Computed values

r2SCAN ΔSCF on r2SCAN+rVV10 geometries predicts that an In atom (in C4H10In; bonded to 2 C, and to 2 O of the surface) of reacted InEt3 (split into C4H10In (on O) and C2H5 (on In)) on bare amorphous InGaZnO4 (coverage 0.86 per nm²) (remark: not checked against measurements; one small patch, and a learned potential made the glass; other products may be lower) has a core-level In 3d5/2 binding-energy shift (relative to In bonded to 3 C in gaseous InEt3) of 0.06 eV, an initial-state part of the In 3d5/2 shift (relative to In bonded to 3 C in gaseous InEt3) of 1.15 eV and a final-state (screening) part of the In 3d5/2 shift (relative to In bonded to 3 C in gaseous InEt3) of -1.09 eV.